First-principles data

| Crystal | Space group | Theory | Result |
|---|---|---|---|
| lithium samarium yttrium telluride LiSm₂YTe₅ | No. 70 | r2SCAN meta-GGA | density 5.68 g/cm³; energy above competing phases 11 meV/atom |
| CuCdSi₃As₅ | No. 1 | r2SCAN+rVV10 | density 4.87 g/cm³; energy above competing phases 19 meV/atom; cohesive energy 3.64 eV/atom |